Relaxed structures from a DFT study of Fe on Ga's site at the Sb core of the 30° Shockley partial in GaSb (F-43m)

They can include metastable forms and reference structures, such as a clean host or a free molecule. Learned potentials proposed many of the starting structures, and made any amorphous part.

The defect in the dipole's cell (FeGa287Sb288, charge +1, net moment 4 μB), relaxed in r2SCAN:
576
Lattice="23.1983 -21.2788 1.0439 21.9976 21.2788 -0.9209 0 0 17.3492" pbc="T T T"
Sb 13.515 10.178 -0.387
Ga 31.075 11.071 -0.318
Sb 18.602 6.637 -0.199
Sb 26.128 6.626 -0.167
Ga 21.111 7.509 -0.166
Ga 28.624 7.506 -0.224
Sb 21.082 10.166 -0.181
Sb 28.592 10.159 -0.233
Ga 23.587 11.043 -0.179
Ga 16.039 11.051 -0.25
Sb 16.068 13.716 -0.22
Ga 26.087 14.584 -0.175
Sb 23.706 3.086 -0.078
Ga 18.666 3.982 -0.126
Ga 26.201 3.972 -0.106
Sb 23.589 13.7 -0.141
Ga 18.589 14.594 -0.15
Sb 26.117 17.235 -0.094
Sb 18.659 17.254 -0.057
Ga 21.18 18.153 -0.034
Sb 14.013 -0.476 0.127
Ga 23.827 0.431 0.053
Ga 16.455 0.45 0.051
Ga 14.027 -3.137 0.291
Ga 29.067 -3.097 0.268
Sb 31.693 -7.505 0.437
Sb 34.227 -3.879 0.436
Ga 11.605 -6.812 0.494
Ga 34.211 -6.566 0.537
Sb 11.616 -4.199 0.495
Sb 9.076 -7.576 0.631
Ga 6.599 -3.133 0.727
Ga 36.772 -3.04 0.93
Sb 6.722 -0.497 0.978
Ga 4.282 0.442 1.054
Sb 44.597 -0.46 1.187
Ga 42.121 0.446 1.255
Sb 4.596 3.093 1.321
Sb 36.937 -0.395 1.417
Ga 7.162 3.935 1.442
Sb 7.195 6.617 1.504
Ga 37.32 4.056 1.626
Sb 37.358 6.694 1.663
Ga 9.722 7.496 1.7
Sb 12.353 3.04 1.848
Sb 34.835 3.217 1.83
Ga 32.362 7.567 1.799
Sb 32.341 10.206 1.822
Ga 12.256 11.096 1.755
Sb 10.295 -0.604 1.942
Ga 14.853 3.974 1.95
Sb 14.809 6.636 1.864
Sb 29.888 6.636 1.935
Sb 17.309 10.177 1.932
Ga 27.34 11.042 1.944
Ga 29.949 3.98 2.006
Sb 22.371 6.627 2.012
Ga 17.325 7.516 1.954
Ga 24.873 7.505 2.002
Sb 24.841 10.161 1.987
Ga 19.823 11.052 1.984
Sb 19.839 13.713 2.023
Sb 27.334 13.694 1.975
Ga 22.348 14.597 2.037
Sb 32.521 -0.438 2.132
Sb 19.938 3.093 2.067
Sb 27.463 3.089 2.066
Ga 22.44 3.971 2.077
Sb 22.405 17.255 2.13
Ga 24.91 18.157 2.102
Sb 25.13 -0.454 2.211
Ga 12.696 0.413 2.231
Ga 20.09 0.442 2.24
Ga 27.623 0.434 2.169
Sb 17.602 -0.447 2.283
Sb 20.269 -18.167 2.389
Ga 22.775 -17.271 2.354
Sb 22.842 -14.613 2.439
Ga 22.833 -6.642 2.444
Sb 22.77 -3.986 2.37
Ga 17.747 -3.101 2.391
Ga 25.274 -3.107 2.377
Ga 17.853 -13.709 2.5
Ga 25.355 -13.732 2.453
Sb 17.857 -11.058 2.523
Sb 25.376 -11.071 2.481
Ga 20.356 -10.177 2.478
Ga 27.891 -10.19 2.528
Sb 20.331 -7.522 2.457
Sb 27.881 -7.529 2.498
Ga 15.311 -6.655 2.531
Sb 15.264 -4.001 2.472
Sb 30.353 -3.98 2.48
Ga 32.863 -3.055 2.533
Ga 30.396 -6.641 2.58
Ga 10.318 -3.192 2.578
Sb 32.944 -11.101 2.689
Ga 12.849 -10.215 2.658
Sb 12.831 -7.573 2.684
Sb 35.476 -7.502 2.741
Ga 34.811 0.704 2.668
Ga 7.825 -6.692 2.815
Sb 7.832 -4.051 2.865
Ga 38.008 -6.656 2.981
Fe 8.142 0.476 2.998
Sb 38.065 -3.993 3.073
Ga 40.612 -3.128 3.163
Sb 3.063 -0.456 3.22
Ga 0.589 0.453 3.287
Sb 40.889 -0.473 3.407
Ga 38.421 0.393 3.517
Sb 8.466 3.025 3.619
Sb 38.543 3.084 3.739
Ga 36.114 7.561 3.85
Ga 10.988 3.907 3.936
Sb 11.01 6.591 3.899
Ga 33.63 4.17 3.989
Sb 33.592 6.778 3.98
Ga 13.521 7.512 4.007
Sb 13.521 10.189 3.952
Ga 31.093 11.061 4.015
Sb 18.595 6.631 4.14
Ga 28.635 7.519 4.109
Sb 28.597 10.171 4.102
Ga 16.041 11.065 4.089
Sb 16.06 13.731 4.122
Sb 16.145 3.092 4.16
Sb 31.211 3.091 4.159
Ga 18.659 3.973 4.215
Ga 26.204 3.97 4.23
Sb 26.14 6.627 4.167
Ga 21.106 7.508 4.172
Sb 21.084 10.168 4.155
Ga 23.59 11.051 4.158
Sb 23.602 13.711 4.194
Ga 18.582 14.598 4.195
Ga 26.106 14.6 4.159
Sb 26.161 17.261 4.24
Ga 31.279 0.409 4.311
Sb 23.712 3.088 4.256
Sb 18.64 17.258 4.295
Ga 21.159 18.153 4.31
Sb 28.808 -0.455 4.392
Sb 21.39 -0.449 4.394
Ga 16.276 0.445 4.419
Ga 23.877 0.435 4.373
Sb 24.01 -18.163 4.518
Ga 26.54 -17.277 4.531
Ga 21.508 -3.103 4.529
Sb 13.773 -0.473 4.518
Ga 19.025 -17.273 4.573
Sb 26.607 -14.615 4.623
Ga 21.591 -13.727 4.614
Sb 21.605 -11.067 4.644
Ga 24.112 -10.186 4.644
Sb 24.093 -7.528 4.622
Ga 19.076 -6.644 4.626
Sb 19.015 -3.99 4.557
Sb 26.545 -3.995 4.569
Ga 13.996 -3.12 4.634
Ga 29.053 -3.101 4.611
Sb 19.09 -14.615 4.651
Ga 29.132 -13.731 4.69
Sb 29.162 -11.064 4.71
Ga 16.607 -10.18 4.701
Sb 16.582 -7.53 4.685
Ga 26.603 -6.652 4.651
Sb 14.12 -11.084 4.793
Ga 31.687 -10.181 4.831
Sb 31.7 -7.502 4.773
Ga 11.54 -6.631 4.831
Sb 11.502 -3.96 4.824
Sb 34.247 -3.881 4.77
Ga 34.22 -6.567 4.871
Sb 9.069 -7.568 4.964
Ga 6.66 -3.091 5.079
Ga 36.816 -3.083 5.247
Sb 6.915 -0.423 5.166
Ga 34.897 0.699 5.181
Ga 4.421 0.443 5.362
Sb 44.514 -0.457 5.555
Ga 42.034 0.448 5.642
Sb 4.61 3.109 5.647
Sb 37.181 -0.465 5.7
Ga 7.154 4.009 5.711
Sb 7.194 6.665 5.827
Ga 37.347 4.059 5.92
Sb 37.368 6.696 5.996
Ga 9.73 7.505 6.028
Sb 34.876 3.197 6.08
Ga 12.257 11.102 6.093
Sb 12.321 3.037 6.188
Sb 14.799 6.622 6.206
Ga 32.356 7.576 6.182
Sb 32.34 10.213 6.179
Ga 14.843 3.954 6.297
Ga 29.941 3.985 6.306
Sb 22.374 6.627 6.346
Sb 29.881 6.641 6.274
Ga 17.318 7.507 6.293
Ga 24.876 7.504 6.334
Sb 17.307 10.17 6.266
Sb 24.84 10.16 6.323
Ga 19.822 11.046 6.32
Ga 27.339 11.037 6.282
Sb 27.325 13.689 6.317
Sb 32.746 -0.381 6.414
Sb 19.945 3.093 6.401
Sb 27.457 3.089 6.406
Ga 22.445 3.971 6.413
Sb 19.843 13.707 6.356
Ga 22.352 14.595 6.37
Ga 24.915 18.16 6.423
Sb 17.635 -0.453 6.55
Ga 20.117 0.441 6.535
Sb 22.41 17.254 6.457
Sb 25.096 -0.457 6.577
Ga 27.575 0.434 6.551
Sb 20.252 -18.166 6.732
Ga 22.762 -17.267 6.693
Sb 22.767 -3.989 6.713
Ga 17.75 -3.106 6.713
Ga 25.269 -3.11 6.717
Ga 12.553 0.426 6.741
Sb 22.836 -14.609 6.778
Ga 17.86 -13.705 6.831
Ga 25.349 -13.723 6.787
Sb 25.376 -11.062 6.817
Ga 20.358 -10.177 6.818
Sb 20.329 -7.523 6.8
Sb 27.891 -7.518 6.834
Ga 22.831 -6.645 6.785
Sb 15.269 -4.01 6.788
Sb 30.378 -3.958 6.811
Sb 17.859 -11.056 6.862
Ga 27.894 -10.181 6.867
Sb 12.833 -7.575 6.943
Ga 15.318 -6.663 6.855
Ga 30.41 -6.625 6.913
Ga 32.893 -3.017 6.855
Sb 32.947 -11.094 7.027
Ga 12.849 -10.216 6.957
Sb 35.472 -7.498 7.084
Ga 10.303 -3.243 7.113
Ga 7.816 -6.706 7.152
Sb 7.81 -4.063 7.232
Ga 38.001 -6.65 7.333
Sb 38.045 -3.986 7.442
Ga 40.586 -3.115 7.515
Sb 3.092 -0.449 7.492
Ga 7.895 0.477 7.483
Ga 0.623 0.459 7.575
Sb 10.268 -0.652 7.729
Sb 40.766 -0.451 7.803
Sb 8.389 3.085 7.905
Ga 38.278 0.482 7.953
Sb 38.513 3.141 8.091
Sb 10.984 6.58 8.24
Ga 36.113 7.566 8.182
Ga 10.972 3.892 8.276
Ga 33.645 4.008 8.301
Sb 33.628 6.664 8.305
Ga 13.507 7.501 8.344
Sb 13.515 10.18 8.288
Ga 28.624 7.505 8.45
Sb 28.591 10.158 8.44
Ga 16.04 11.052 8.425
Ga 31.074 11.072 8.352
Sb 16.169 3.089 8.496
Sb 31.178 3.119 8.485
Ga 18.67 3.983 8.549
Sb 18.603 6.638 8.476
Sb 26.128 6.625 8.507
Ga 21.113 7.511 8.509
Sb 21.084 10.169 8.494
Ga 23.59 11.048 8.497
Sb 16.068 13.718 8.455
Sb 23.592 13.706 8.534
Ga 18.589 14.595 8.525
Ga 26.091 14.592 8.499
Ga 31.406 0.476 8.557
Sb 23.707 3.085 8.596
Ga 26.201 3.971 8.569
Sb 26.119 17.248 8.58
Sb 18.657 17.255 8.619
Ga 21.177 18.154 8.641
Sb 21.338 -0.45 8.743
Sb 28.913 -0.446 8.69
Ga 16.452 0.449 8.725
Ga 23.828 0.43 8.726
Sb 24.015 -18.159 8.846
Sb 14.007 -0.48 8.803
Ga 19.02 -17.268 8.918
Ga 26.54 -17.262 8.853
Sb 19.001 -3.988 8.895
Sb 26.556 -3.986 8.904
Ga 21.496 -3.104 8.867
Ga 29.068 -3.097 8.942
Sb 19.085 -14.61 8.992
Sb 26.607 -14.605 8.955
Ga 21.587 -13.725 8.954
Ga 29.131 -13.726 9.03
Sb 21.609 -11.066 8.983
Ga 16.597 -10.186 9.039
Ga 24.116 -10.184 8.983
Sb 16.567 -7.533 9.025
Sb 24.101 -7.525 8.959
Ga 19.063 -6.644 8.965
Ga 26.612 -6.645 8.987
Ga 14.032 -3.142 8.966
Sb 14.098 -11.064 9.127
Sb 29.161 -11.061 9.051
Sb 31.694 -7.501 9.113
Sb 34.227 -3.877 9.111
Ga 31.685 -10.179 9.168
Ga 11.608 -6.82 9.162
Ga 34.211 -6.564 9.213
Sb 11.62 -4.207 9.159
Sb 9.075 -7.573 9.297
Ga 6.607 -3.123 9.428
Ga 36.773 -3.038 9.605
Sb 6.644 -0.448 9.614
Ga 4.208 0.481 9.73
Sb 44.588 -0.458 9.864
Ga 42.115 0.447 9.932
Sb 4.568 3.122 9.99
Sb 36.938 -0.394 10.092
Ga 7.126 3.986 10.066
Sb 7.182 6.65 10.169
Ga 37.32 4.056 10.3
Sb 37.358 6.695 10.337
Ga 9.719 7.499 10.372
Ga 12.256 11.096 10.43
Sb 12.357 3.046 10.507
Sb 34.835 3.217 10.505
Sb 14.809 6.635 10.538
Ga 32.363 7.565 10.47
Sb 32.342 10.204 10.491
Ga 14.863 3.974 10.623
Sb 29.888 6.635 10.609
Ga 17.326 7.515 10.63
Sb 17.308 10.176 10.607
Ga 27.34 11.038 10.618
Sb 27.331 13.69 10.649
Sb 10.358 -0.67 10.661
Sb 19.941 3.092 10.741
Sb 27.463 3.088 10.74
Ga 29.949 3.979 10.68
Sb 22.372 6.626 10.687
Ga 24.873 7.504 10.677
Sb 24.841 10.16 10.662
Ga 19.823 11.052 10.659
Sb 19.838 13.712 10.698
Ga 22.348 14.596 10.713
Sb 32.522 -0.437 10.807
Ga 27.623 0.433 10.843
Ga 22.442 3.97 10.752
Sb 22.401 17.254 10.805
Ga 24.907 18.152 10.777
Sb 25.131 -0.455 10.885
Ga 12.73 0.436 10.92
Ga 20.094 0.441 10.912
Ga 22.77 -17.266 11.027
Sb 22.771 -3.987 11.045
Sb 17.608 -0.45 10.952
Sb 20.266 -18.166 11.064
Sb 22.839 -14.61 11.115
Ga 25.351 -13.726 11.127
Sb 20.331 -7.523 11.131
Ga 22.834 -6.644 11.118
Sb 15.27 -4.007 11.144
Ga 17.752 -3.104 11.064
Ga 25.274 -3.109 11.051
Ga 17.854 -13.709 11.175
Sb 17.857 -11.059 11.198
Sb 25.374 -11.067 11.157
Ga 20.356 -10.178 11.153
Ga 27.889 -10.185 11.207
Sb 27.88 -7.525 11.176
Ga 15.315 -6.661 11.203
Sb 30.354 -3.979 11.155
Ga 32.863 -3.054 11.208
Ga 12.851 -10.221 11.329
Ga 30.396 -6.64 11.256
Ga 10.335 -3.259 11.268
Ga 34.811 0.705 11.343
Sb 32.942 -11.098 11.365
Sb 12.835 -7.58 11.352
Sb 35.476 -7.502 11.416
Ga 7.826 -6.711 11.487
Sb 7.839 -4.069 11.541
Ga 38.008 -6.656 11.656
Sb 38.064 -3.993 11.749
Ga 8.106 0.451 11.671
Ga 40.61 -3.128 11.839
Sb 3.043 -0.459 11.9
Ga 0.572 0.455 11.968
Sb 40.888 -0.473 12.086
Ga 38.42 0.394 12.194
Sb 8.433 3.065 12.222
Sb 38.542 3.085 12.415
Ga 36.114 7.561 12.525
Ga 11.001 3.881 12.605
Sb 10.994 6.573 12.573
Sb 13.515 10.179 12.627
Ga 33.629 4.172 12.664
Sb 33.591 6.779 12.654
Ga 13.513 7.498 12.681
Ga 31.095 11.052 12.686
Sb 16.148 3.09 12.835
Sb 31.21 3.092 12.834
Sb 18.595 6.63 12.815
Sb 26.14 6.625 12.842
Ga 21.106 7.508 12.847
Ga 28.634 7.517 12.783
Sb 21.084 10.166 12.83
Sb 28.598 10.168 12.776
Ga 23.59 11.049 12.834
Ga 16.036 11.059 12.764
Sb 16.057 13.727 12.797
Ga 26.106 14.593 12.836
Sb 23.712 3.087 12.931
Ga 18.662 3.972 12.889
Ga 26.204 3.969 12.904
Sb 23.602 13.708 12.869
Ga 18.58 14.595 12.87
Sb 26.157 17.252 12.913
Ga 23.878 0.435 13.046
Ga 31.279 0.409 12.986
Sb 18.638 17.256 12.97
Ga 21.156 18.151 12.986
Sb 21.392 -0.45 13.067
Sb 28.807 -0.455 13.067
Ga 16.295 0.444 13.092
Sb 24.002 -18.161 13.194
Ga 19.024 -17.272 13.249
Ga 26.527 -17.265 13.212
Sb 19.017 -3.991 13.232
Sb 26.544 -3.994 13.245
Ga 21.509 -3.104 13.203
Sb 13.798 -0.477 13.194
Sb 19.089 -14.614 13.327
Sb 26.601 -14.607 13.301
Ga 21.59 -13.726 13.291
Sb 21.605 -11.067 13.321
Ga 24.112 -10.186 13.322
Sb 24.092 -7.528 13.299
Ga 26.603 -6.652 13.33
Ga 19.077 -6.645 13.301
Ga 14.008 -3.127 13.307
Ga 29.052 -3.101 13.287
Ga 29.127 -13.73 13.373
Sb 29.161 -11.064 13.389
Ga 16.607 -10.181 13.376
Sb 16.583 -7.532 13.36
Sb 31.699 -7.503 13.449
Sb 34.246 -3.881 13.445
Sb 14.12 -11.083 13.468
Ga 31.686 -10.181 13.508
Ga 11.551 -6.656 13.506
Ga 34.219 -6.567 13.546
Sb 11.523 -3.99 13.509
Sb 9.075 -7.581 13.636
Ga 6.669 -3.144 13.758
Ga 36.815 -3.082 13.922
Sb 6.91 -0.481 13.881
Ga 34.896 0.7 13.857
Ga 4.416 0.447 14.017
Sb 44.514 -0.46 14.239
Ga 42.033 0.448 14.322
Sb 4.602 3.104 14.318
Sb 37.179 -0.465 14.376
Ga 7.15 3.966 14.399
Sb 7.196 6.635 14.496
Ga 37.346 4.061 14.596
Sb 37.367 6.698 14.672
Ga 9.727 7.494 14.707
Sb 34.875 3.199 14.755
Ga 12.255 11.096 14.768
Sb 12.321 3.027 14.867
Sb 14.796 6.619 14.881
Sb 29.881 6.641 14.949
Ga 32.356 7.576 14.858
Sb 17.305 10.168 14.941
Sb 32.34 10.213 14.855
Ga 14.843 3.952 14.969
Ga 29.94 3.985 14.981
Sb 22.374 6.626 15.021
Ga 17.316 7.505 14.967
Ga 24.875 7.502 15.008
Sb 24.839 10.157 14.998
Ga 19.821 11.045 14.995
Ga 27.338 11.033 14.957
Sb 19.842 13.705 15.031
Sb 27.326 13.683 14.993
Ga 22.352 14.593 15.045
Sb 32.745 -0.381 15.089
Sb 19.945 3.092 15.076
Sb 27.456 3.089 15.081
Ga 22.445 3.971 15.088
Sb 22.411 17.252 15.13
Ga 24.919 18.154 15.099
Sb 17.642 -0.453 15.227
Ga 20.122 0.442 15.21
Ga 27.574 0.434 15.226
Sb 25.094 -0.456 15.252
Sb 20.252 -18.166 15.408
Ga 22.763 -17.268 15.374
Sb 22.766 -3.988 15.389
Ga 17.753 -3.106 15.389
Ga 25.268 -3.109 15.393
Ga 12.569 0.416 15.403
Sb 22.836 -14.611 15.456
Ga 17.859 -13.704 15.508
Ga 25.349 -13.724 15.471
Sb 17.858 -11.055 15.539
Sb 25.377 -11.064 15.496
Ga 20.356 -10.176 15.494
Ga 27.895 -10.186 15.548
Sb 20.328 -7.522 15.476
Sb 27.891 -7.521 15.512
Ga 15.319 -6.663 15.53
Ga 22.83 -6.644 15.461
Sb 15.272 -4.01 15.467
Sb 30.377 -3.958 15.486
Ga 32.892 -3.017 15.529
Ga 12.85 -10.218 15.636
Sb 12.835 -7.578 15.627
Ga 30.409 -6.625 15.588
Sb 32.944 -11.103 15.701
Sb 35.471 -7.502 15.758
Ga 7.823 -6.73 15.827
Ga 10.312 -3.261 15.78
Sb 7.823 -4.097 15.908
Ga 38 -6.653 16.008
Sb 38.044 -3.988 16.116
Ga 40.586 -3.116 16.19
Sb 3.121 -0.459 16.168
Ga 7.937 0.445 16.178
Ga 0.644 0.452 16.251
Sb 10.308 -0.677 16.37
Sb 40.765 -0.453 16.48
Ga 38.277 0.483 16.628
Sb 8.396 3.062 16.591
Sb 38.512 3.142 16.766
Sb 10.985 6.571 16.916
Ga 36.112 7.567 16.859
Ga 10.977 3.879 16.963
Ga 33.645 4.01 16.977
Sb 33.627 6.667 16.981
Ga 13.504 7.498 17.02
Ga 31.405 0.476 17.232
Sb 16.164 3.089 17.173
Sb 31.177 3.12 17.16
Sb 21.336 -0.449 17.421
Sb 28.912 -0.446 17.365
Sb 24.023 -18.164 17.523
Ga 26.552 -17.279 17.547
Ga 21.495 -3.103 17.543
Ga 19.02 -17.269 17.595
Sb 26.613 -14.618 17.633
Ga 21.587 -13.725 17.631
Sb 24.1 -7.525 17.635
Ga 19.061 -6.642 17.641
Sb 19 -3.986 17.573
Sb 26.555 -3.986 17.579
Sb 19.084 -14.61 17.667
Ga 29.143 -13.754 17.712
Sb 21.608 -11.066 17.658
Sb 29.165 -11.08 17.726
Ga 16.595 -10.183 17.715
Ga 24.115 -10.184 17.66
Sb 16.565 -7.53 17.703
Ga 26.611 -6.645 17.662
Sb 14.097 -11.063 17.806
Ga 31.685 -10.184 17.843
